First-principles data

DFT-PBEsol gives NiAlPb (F$\bar{4}$3m) a mean atomic volume of 18.2 Å³/atom.

SevenNet-l3i5 (machine-learned potential) gives La$_{2}$Y$_{2}$BiSb (Imma) a mean atomic volume of 31.7 Å³/atom.

PET-OMat-S (machine-learned potential) gives Mn$_{2}$Pd$_{3}$Au$_{6}$ (C2/m) a mean atomic volume of 16.6 Å³/atom.

DFT-r2SCAN predicts that Ti$_{2}$Mo$_{2}$Ru (I4/mmm) has a mean atomic volume of 15.2 Å³/atom.

DFT-PBEsol gives K2CdGeSeS3 (Cm) a mean atomic volume of 24.6 Å³/atom.

DFT-PBEsol predicts that Ti$_{10}$Mn$_{8}$FeRu (I4/mmm) has a mean atomic volume of 12.9 Å³/atom.

DFT-r2SCAN predicts that ordered Zr$_{0.25}$Ti$_{0.75}$O$_{2}$ (Pm) has a mean atomic volume of 12.1 Å³/atom.

r²SCAN+SOC predicts that NbRh$_{2}$Al$_{3}$ (P4/mmm) has a mean atomic volume of 14.4 Å³/atom.

r²SCAN+rVV10 predicts that CsCdAs (P4/nmm) has a mean atomic volume of 30.9 Å³/atom.

DFT-PBEsol predicts that AuSn$_{4}$Sb$_{5}$ (Fmmm) has a mean atomic volume of 27.0 Å³/atom.

DFT-PBEsol predicts that Ta$_{2}$Pt$_{2}$SiGe (Pm) has a mean atomic volume of 15.5 Å³/atom.

DFT-HSE06 gives Cs$_{2}$PbCl$_{2}$At$_{2}$ (I4/mmm) a mean atomic volume of 46.5 Å³/atom.